Computed values

At the r2SCAN level, AgMg2GaS4 [Pmn2_1, No. 31] shows an electronic permittivity by r2SCAN of 4.72.
At the r2SCAN level, BaZnOS [Cmcm, No. 63] shows an electronic permittivity by r2SCAN of 4.78.
According to r2SCAN, defect chalcopyrite CdAl2Te4 [I-4, No. 82] has an electronic permittivity by r2SCAN of 7.16.
According to r2SCAN, TiW2O8 [P2/c, No. 13] has an electronic permittivity by r2SCAN of 5.53.
At the r2SCAN level, NaAlSe2 [I4/mcm, No. 140] shows an electronic permittivity by r2SCAN of 4.98.
At the r2SCAN level, chalcopyrite-ordered GaSb0.5As0.5 shows an electronic permittivity by r2SCAN of 13.50.
According to r2SCAN, HgNi7C32O32 [R3] has an electronic permittivity by r2SCAN of 2.53.
According to r2SCAN, Sr2Ga2O5 [Pbca] has an electronic permittivity by r2SCAN of 3.42.
According to r2SCAN, Ba3In2P4 [C2/c, No. 15] has an electronic permittivity by r2SCAN of 8.46.
At the r2SCAN level, ordered ZnTe0.8Se0.2 [P3m1, No. 156] shows an electronic permittivity by r2SCAN of 7.45.
According to r2SCAN, PbCl2-type CaF2 has an electronic permittivity by r2SCAN of 2.33. Experimentally, CaF2 (Fm-3m) has an electronic permittivity of 2.05.
According to r2SCAN, HgIn2Te4 [I-42m] has an electronic permittivity by r2SCAN of 9.84. In the lab, it shows an electronic permittivity of 8.57 (defect stannite, single crystal, in the basal plane, 300 K, infrared reflectivity).